DFT results

V5GaGe2(101) [No. 140], 6.4 Å film by PBEsol -> electron work function 4.28 eV
Rb2KVOF5 [I4mm] by vdW-DF2 -> computed largest Eg near the Fermi energy 2.717 eV, computed gap between the highest occupied and lowest unoccupied levels 1.196 eV